Computed values

We ran LC-ωPBE-D3(BJ)/SMD//B3LYP-D4 on the breaking of the Zr-O bond in a cluster model of ZrO2, Zr(OH)2F-OZr(OH)3, by aqueous H2O2 along a pathway that preserves the latter's O-O bond (with 3 extra explicit water molecules and 1 M etchant, route where the new group first attaches to the metal) (remark: this method missed its lab check; includes the metal's uptake of water; the metal may hold too few waters; forms with a further bridge, which can be much lower, were left out) and found that its Gibbs energy of the reactant complex relative to the separated reactants (25 °C) is -46.1 kJ/mol, its Gibbs energy of the first intermediate relative to the separated reactants (with the bond whole and a new group other than water on the metal, 25 °C) is -56.2 kJ/mol, its Gibbs energy of the second transition state relative to the separated reactants (H transfer, 25 °C) is -54.1 kJ/mol, its Gibbs energy of the second intermediate relative to the separated reactants (with the bond whole and a new group other than water on the metal, 25 °C) is -89.8 kJ/mol, its Gibbs energy of the third transition state relative to the separated reactants (Zr-O breaks, 25 °C) is -2.1 kJ/mol and its Gibbs energy of the product complex relative to the separated reactants (25 °C) is -54.4 kJ/mol.

We ran r2SCAN-D4/SMD//B3LYP-D4 on the aqueous cleavage of the Si-Si bond of SiH(SiH3)2-SiH3 (a cluster model of silicon) by HF with acetic acid (3 further explicit waters, etchant at 1 mol/L, its parts already together, associative path) (remark: this method missed its lab check) and found that its Gibbs energy of the reactant complex relative to the separated reactants (25 °C) is 31.0 kJ/mol, its Gibbs energy of the first transition state relative to the separated reactants (Si-F forms and 3 H transfers, 25 °C) is 98.0 kJ/mol, its Gibbs energy of the intermediate relative to the separated reactants (adduct, 25 °C) is 86.0 kJ/mol, its Gibbs energy of the second transition state relative to the separated reactants (Si-Si breaks and H transfer, 25 °C) is 124.0 kJ/mol and its Gibbs energy of the product complex relative to the separated reactants (25 °C) is -23.4 kJ/mol.